Simulation summary

Crystal	Case	Theory	Remark	Stable charge across the gap of amorphous InGaZnO4 [e]
V_O+2F near the interface of a-SiO₂ on a-InGaZnO₄ (model 2)	0.5 angstroms inside the SiO₂ (amorphous) from interface 2	DFT (r2SCAN)	one site in one model; shallow levels aren't counted	0.00